Stillinger-Weber (force field) run on trigonal Hg3Zn3S5Te (P3m1) finished: shear modulus (Hill average) = 29.29 GPa, Young's modulus (Hill average) = 79.07 GPa, elastic constant C11 = 139.4 GPa, elastic constant C12 = 72.64 GPa, elastic constant C13 = 61.55 GPa, elastic constant C33 = 123.7 GPa
DFT-PBE run on rhombohedral Au4Zn intermetallic (R-3m), +2.4% isotropic strain within the (0001) plane finished: mean in-plane stress, positive in tension = 1.877 GPa
DFT (LDA) run on hexagonal tantalum molybdenum selenide (TaMoSe4) (P-6m2), ε_[11-20] = +3%, uniaxial finished: density of states within about 0.2 eV of the Fermi level = 0.445 states/eV per atom
HSE03 run on indium gallium sulfide (InGaS3), 2D slab, using the InGaSe3 cell parameters finished: calculated smallest direct gap = 1.385 eV
DFT (LDA) run on rhombohedral Y2NP (R-3m), ε = +1.6% along [1-100], all other strain components zero finished: density of states within about 0.2 eV of the Fermi level = 0.131 states/eV per atom
PBEsol+D3(BJ) run on tetragonal Zn2HgSeTe2 (I-4m2) finished: volume = 27 Å³ per atom
DFT-PBEsol run on monoclinic RhCoPt2 intermetallic (C2/m), ε_[001] = +1%, uniaxial finished: volume = 14 Å³ per atom
MACE-MPA-0 (machine-learned potential) run on tetragonal Zn2NF (P-4m2), P = 5 GPa finished: volume = 14 Å³ per atom